formula & space group & case & functional & remark & result \\
\hline
Au2SiSe3 & Cmc21 & on the lattice of Ag2SiSe3 & SCAN & - & calculated min. direct gap 1.689 eV \\
Cd2MgTe3 & No. 5 & sheared by +3% between the [100] and [010] axes & PBEsol & - & strain energy Es 1.248 meV atom⁻¹; shear stress σs 0.444 GPa \\
GaYH6 & No. 225 & - & SevenNet-0 (machine-learned potential) & - & average volume per atom 13.8 A^3/atom \\
Ta2NbSe4 & Pm & - & r2SCAN & - & mean density of states in a window of roughly ±0.4 eV centred on EF 0.385 states/eV per atom \\
CoBiS3 & C2/m & - & LDA & without LO-TO splitting & highest Γ-point phonon frequency 387 cm⁻¹ \\
GeSn3S5Te3 & P3m1 & - & mBEEF & doubtful: it includes the strain energy of another functional's geometry & ΔHf -0.14 eV atom⁻¹ \\
Mg5SrTe6 & No. 12 & - & PBEsol & - & ΔHf -0.95 eV atom⁻¹ \\
AuCuIn2Sn4 & P3m1 & - & PET-MAD-S 1.6 (machine-learned potential) & - & ΔHf 0.02 eV atom⁻¹ \\
Sr4CoAg3 & R-3m & - & PET-OMat-S (machine-learned potential) & not the ground state & ΔHf -0.03 eV atom⁻¹ \\
NaLaTi2O6 & P4/mmm & +0.8% uniaxial strain along [110] & PBEsol & - & calculated min. direct gap 2.151 eV \\
AlAuSiSe4 & No. 82 & - & PBEsol & - & reciprocal of the direction-averaged inverse hole effective mass 1.097 mₑ; polycrystalline shear modulus in the Voigt-Reuss-Hill approximation 22.89 GPa; modulus of elasticity (Hill average) 58.24 GPa; stiffness matrix element C11 60.82 GPa; stiffness matrix element C12 30.82 GPa \\
In2YRbBr6 & No. 146 & - & PBEsol & - & average volume per atom 38.1 A^3/atom \\
ordered In0.25Ga0.75P0.5Sb0.5 & No. 35 & under uniaxial strain of +1.5% in the [100] direction & PBEsol+D3 & - & calculated VBM–CBM gap 0.00 eV \\
Sr2NI & R-3m & - & HSE06 & - & calculated VBM–CBM gap 2.79 eV \\
Zn3SnO & Pm-3m & - & optB88-vdW & - & average volume per atom 16.0 A^3/atom \\
SnBa2O2S2 & No. 11 & - & r2SCAN & - & average volume per atom 23.7 A^3/atom \\
CuAlF4 & P-43m & at 6 GPa & r2SCAN & doubtful & reciprocal of the direction-averaged inverse hole effective mass 9.009 mₑ \\
GaAl6P4As3 & No. 160 & +1.6% (0001) biaxial strain & r2SCAN+D3(BJ) & - & reciprocal of the direction-averaged inverse hole effective mass 0.320 mₑ \\
Cu3Pd5 & No. 123 & - & r2SCAN & - & stiffness matrix element C33 195.6 GPa; stiffness matrix element C44 92.86 GPa; Hill-averaged Poisson ratio 0.362; polycrystalline longitudinal elastic wave velocity vl 4.752 km s⁻¹; transverse sound velocity vt of the polycrystalline aggregate 2.208 km s⁻¹; elastic-constant Debye temperature TD 309.5 K \\
TiCo6Al6 & Immm & +1% biaxial strain in the (001) plane & SevenNet-l3i5 (machine-learned potential) & - & strain energy Es 2.096 meV atom⁻¹; average in-plane stress (tensile positive) 2.573 GPa \\
B2 RuV & No. 221 & at 12 gigapascals & LDA & - & mean density of states in a window of roughly ±0.2 eV centred on EF 1.547 states/eV per atom; Fermi-surface average of vF 3.238 10⁵ m/s \\
CuAg5Ni4 & No. 123 & - & r2SCAN & - & average volume per atom 13.9 A^3/atom \\
Zn5Ag & No. 65 & - & LAK & - & mean density of states in a window of roughly ±0.2 eV centred on EF 0.260 states/eV per atom \\
Co2Ca2N3 & No. 12 & - & MVS & - & mean density of states in a window of roughly ±0.2 eV centred on EF 0.477 states/eV per atom; spin polarization near EF 4.30 %; maximum local spin moment 1.869 μB \\
Tl2RuCl2Br4 & C2/m & - & PBEsol & - & average volume per atom 27.0 A^3/atom \\
AlW5Ti6 & No. 71 & under uniaxial strain of -3% in the [100] direction & TM & - & calculated VBM–CBM gap 0.00 eV \\
Bi2Zn2TlK & No. 164 & - & SevenNet-l3i5 (machine-learned potential) & without LO-TO splitting & highest Γ-point phonon frequency 132 cm⁻¹ \\
Re4NbTa2 & No. 12 & - & r2SCAN-L & - & ΔHf -0.20 eV atom⁻¹ \\
La3Y2AlO9 & P3m1 & - & r2SCAN & - & average volume per atom 14.2 A^3/atom \\
AlCo3MoTi3 & No. 187 & - & PET-OMat-S (machine-learned potential) & - & average volume per atom 13.9 A^3/atom \\
low-temperature orthorhombic NiLa2O4 & - & - & PBEsol & - & net spin moment 0.08 μB per atom \\
Pb3STeSe & No. 12 & (100) plane strained biaxially by +2.4%, remaining dimensions unchanged & r2SCAN+rVV10 & - & strain energy Es 11.29 meV atom⁻¹; average in-plane stress (tensile positive) 2.381 GPa \\